First-principles data

r2SCAN meta-GGA run on rhombohedral Ti3Rh4Au [R-3m] finished: mean imaginary part of the interband dielectric function from 800 to 2500 nm = 36
r²SCAN+rVV10 run on La4As2PS [P2/m] finished: mean imaginary part of the interband dielectric function from 800 to 2500 nm = 0.55
r2SCAN meta-GGA run on hexagonal MgMn4GaC2 [P-6m2] finished: mean imaginary part of the interband dielectric function from 800 to 2500 nm = 44
r²SCAN+rVV10 run on monoclinic La6Ir2TeSe3 [C2/m] finished: mean imaginary part of the interband dielectric function from 800 to 2500 nm = 16
r2SCAN meta-GGA run on monoclinic La6C2NF3 [C2/m] finished: mean imaginary part of the interband dielectric function from 800 to 2500 nm = 12
r2SCAN meta-GGA run on orthorhombic Ti2NbAl3 [Cmmm] finished: mean imaginary part of the interband dielectric function from 800 to 2500 nm = 32
r2SCAN meta-GGA run on CaSc4Zn5 [P4/mmm] finished: mean imaginary part of the interband dielectric function from 800 to 2500 nm = 18
r2SCAN meta-GGA run on Ag5Ge2O6 [P-31m] finished: mean imaginary part of the interband dielectric function from 800 to 2500 nm = 4.6
r²SCAN+rVV10 run on orthorhombic Ba5P9 [Fdd2] finished: mean imaginary part of the interband dielectric function from 800 to 2500 nm = 3.0
r2SCAN meta-GGA run on orthorhombic Zr2Ir3Si5 [Ibam] finished: mean imaginary part of the interband dielectric function from 800 to 2500 nm = 20
r2SCAN meta-GGA run on Nb10Ga6N [P-31m] finished: mean imaginary part of the interband dielectric function from 800 to 2500 nm = 38
r2SCAN meta-GGA run on AcNiSbH [P3m1] finished: mean imaginary part of the interband dielectric function from 800 to 2500 nm = 11
r2SCAN meta-GGA run on monoclinic RhPd3Si4 [Pm] finished: mean imaginary part of the interband dielectric function from 800 to 2500 nm = 16
r2SCAN meta-GGA run on hexagonal Ta2AgAl3 [P63/mmc] finished: mean imaginary part of the interband dielectric function from 800 to 2500 nm = 36
r2SCAN meta-GGA run on tetragonal Sc3Co2Cu [P4/mmm] finished: mean imaginary part of the interband dielectric function from 800 to 2500 nm = 16
r2SCAN meta-GGA run on tetragonal LaAg2Si2 [I4/mmm] finished: mean imaginary part of the interband dielectric function from 800 to 2500 nm = 23
r2SCAN meta-GGA run on hexagonal Y3PtIn3Sn2 [P-62m] finished: mean imaginary part of the interband dielectric function from 800 to 2500 nm = 18
r2SCAN meta-GGA run on hexagonal Zr10Ga3Bi3 [P-62m] finished: mean imaginary part of the interband dielectric function from 800 to 2500 nm = 30
r2SCAN meta-GGA run on orthorhombic SrPtZn [Pnma] finished: mean imaginary part of the interband dielectric function from 800 to 2500 nm = 25
r2SCAN meta-GGA run on tetragonal ZrTa2Ir9 [P4/mmm] finished: mean imaginary part of the interband dielectric function from 800 to 2500 nm = 28
r2SCAN meta-GGA run on tetragonal ZrCr2 [I41/amd] finished: mean imaginary part of the interband dielectric function from 800 to 2500 nm = 43
r2SCAN meta-GGA run on tetragonal TaPt4Be3 [P4/mmm] finished: mean imaginary part of the interband dielectric function from 800 to 2500 nm = 28
r2SCAN meta-GGA run on monoclinic Pd5Ge [C2/m] finished: mean imaginary part of the interband dielectric function from 800 to 2500 nm = 39
r2SCAN meta-GGA run on Ti3GeC [Pnma] finished: mean imaginary part of the interband dielectric function from 800 to 2500 nm = 27
r2SCAN meta-GGA run on triclinic Ag2Au5Ge2 [P-1] finished: mean imaginary part of the interband dielectric function from 800 to 2500 nm = 61
r2SCAN meta-GGA run on orthorhombic YAm2O6 [Immm] finished: mean imaginary part of the interband dielectric function from 800 to 2500 nm = 8.2
r2SCAN meta-GGA run on tetragonal Sr2AuGa3Sn4 [P-4m2] finished: mean imaginary part of the interband dielectric function from 800 to 2500 nm = 23
r2SCAN meta-GGA run on SrCu2Sn2 [I4/mmm] finished: mean imaginary part of the interband dielectric function from 800 to 2500 nm = 12
r2SCAN meta-GGA run on tetragonal NiHf2N2 [I4/mmm] finished: mean imaginary part of the interband dielectric function from 800 to 2500 nm = 11
r2SCAN meta-GGA run on rhombohedral Sc3Rh4Bi [R-3m] finished: mean imaginary part of the interband dielectric function from 800 to 2500 nm = 34
r2SCAN meta-GGA run on orthorhombic Zr3RuIr2 [Cmmm] finished: mean imaginary part of the interband dielectric function from 800 to 2500 nm = 25
r2SCAN meta-GGA run on monoclinic Y6P5Se [C2/m] finished: mean imaginary part of the interband dielectric function from 800 to 2500 nm = 0.11